Computed values

crystal	symmetry	theory	CBM effective mass [m_0]
CuK4RbSb2	R-3m	DFT (LDA)	0.16
Pb3CdS2Se2	R-3m	DFT-r2SCAN	0.26